Compound & Symmetry & System & Theory & Remark & Energy of formation [eV] \\
\hline
HfW$_5$N$_6$ & P$\bar{3}$1m & neutral interstitial H atom (H$_{i}$), supercell size: 36 atoms, reference: pure elements & r2SCAN+SOC & doubtful: it includes the strain energy of another functional's geometry & 1.8 \\
Ga$_8$Se$_5$S$_3$ & - & neutral Ga monovacancy (V$_{Ga}$) (site 1 of 8) in a sheet, supercell size: 32 atoms, reference: pure elements & PBEsol & - & 2.6 \\
Föppl-structure LiO & - & neutral Li monovacancy (V$_{Li}$) (site 2 of 2), 32-atom host supercell, Li-rich regime & r2SCAN & - & 3.8 \\
InGa2Al3As6 & Pm & neutral As vacancy (site 5 of 6), 24-atom cell, from the pure elements & PET-OMat-S+D3(BJ) (machine-learned potential) & - & 2.2 \\
ThCu$_2$Si$_2$ & I4/mmm & neutral Cu self-interstitial (Cu$_{i}$), supercell size: 25 atoms, reference: pure elements & AM05 & doubtful: it includes the strain energy of another functional's geometry & 3.0 \\
Cs$_2$SiF$_6$ & Fm$\bar{3}$m & neutral interstitial Cu atom (Cu$_{i}$), supercell size: 36 atoms, reference: pure elements & PET-OMat-S (machine-learned potential) & - & 3.6 \\
NbO$_2$ & I4$_1$/a & neutral O monovacancy (V$_{O}$) (site 1 of 2), 24-atom host supercell, O-rich regime & rSCAN & doubtful: it includes the strain energy of another functional's geometry & 6.3 \\
Ge$_5$Si$_7$ & P3m1 & neutral Ge monovacancy (V$_{Ge}$) (site 1 of 5), 36-atom host supercell, Si-rich regime & PBEsol & - & 2.4 \\
Ga$_3$AlSb$_2$As$_2$ & Pmm2 & neutral Ga monovacancy (V$_{Ga}$) (site 2 of 4), supercell size: 32 atoms, reference: pure elements & r2SCAN & doubtful & 2.2 \\
rutile SnO2 & P42/mnm & neutral Sn vacancy, 24-atom cell, Sn-rich & MACE-MPA-0 (machine-learned potential) & - & 11.7 \\
half-Heusler TaCoSb & - & neutral Co antisite on the Ta site (Co$_{Ta}$), supercell size: 24 atoms, reference: pure elements & BLYP & doubtful: it includes the strain energy of another functional's geometry & -1.4 \\
Mg$_3$FCl$_5$ & P3m1 & neutral Cl self-interstitial (Cl$_{i}$), supercell size: 36 atoms, reference: pure elements & PBE+D3(BJ) & - & 1.3 \\
GaAlO$_3$ & P1 & neutral Ga monovacancy (V$_{Ga}$) (6-fold site), supercell size: 30 atoms, reference: pure elements & LDA & doubtful: it includes the strain energy of another functional's geometry & 10.1 \\
In$_6$GaAs$_7$ & P1 & neutral Ga self-interstitial (Ga$_{i}$), supercell size: 28 atoms, reference: pure elements & PET-OMAD-S (machine-learned potential) & - & 1.5 \\
CrSiTe$_3$ & R$\bar{3}$ & neutral Cr self-interstitial (Cr$_{i}$), supercell size: 30 atoms, reference: pure elements & r2SCAN+rVV10 & doubtful: it includes the strain energy of another functional's geometry & 0.5 \\
rocksalt MgSe & - & neutral interstitial Cu atom (Cu$_{i}$), 54-atom host supercell, Se-rich regime & PET-OMat-S (machine-learned potential) & - & 1.5 \\